Crystal & Space group & Functional & net magnetic moment μ [μB per atom] \\
\hline
ScMoGe & P4/nmm & r2SCAN & 0.0 \\
HfOs & Pm-3m & r2SCAN & 0.0 \\
Nb2In2C & P-3m1 & r2SCAN+rVV10 & 0.0 \\
Y₂PtSn₆ & Cmmm & r2SCAN & 0.0 \\
Ca3Cu4MgN4 & P-4m2 & r2SCAN & 0.0 \\
MgCrN₂ & P6₃/mmc & r2SCAN & 0.0 \\
HgBeTe₂ & P4̄2c & r2SCAN+rVV10 & 0.0 \\
CaW4Ru45Os6 & P-6m2 & r2SCAN & 0.0 \\
Ba₂Sr₂NiFeMo₂O₁₂ & Pmmm & r2SCAN & 0.1 \\
L21 Co₂ZnGe & - & r2SCAN & 0.0 \\
Rb4Mg3Cl10 & I4/mmm & r2SCAN+rVV10 & 0.0 \\
TiOF₂·2H₂O & P2₁ & r2SCAN+rVV10 & 0.0 \\
LaP5O14 & P21/c & r2SCAN & 0.0 \\
YSi & Pnma & r2SCAN & 0.0 \\
AgZn₂GaTe₄ & I4̄2m & r2SCAN+rVV10 & 0.0 \\
Rb₂ZnSe₂ & Ibam & r2SCAN+rVV10 & 0.0 \\